Simulation summary

Hg₂ORb₄ (C2/m, no. 12)
functional: DFT (LDA)
remark: doubtful: it includes the strain energy of another functional's geometry
ΔEf: -0.56 eV/atom

AsBiCa₂ (P4/mmm, no. 123)
functional: DFT-HSE06
calculated bandgap energy: 0.00 eV

MnRh6Al5 (Cmmm), (010) surface, 18.9 Å film
functional: DFT-HSE06
magnetic moment: 0.40 Bohr magnetons per atom

Al₆CoSi₂ (P6̄2m, no. 189)
functional: DFT-HSE06
bulk modulus K: 109 GPa